Computed values

When the Co-Pt-Cu compound CoPt$_{3}$Cu$_{2}$ (Pmm2, #25) is calculated with PET-OMat-S (machine-learned potential), the energy of formation is 0.0 eV per atom.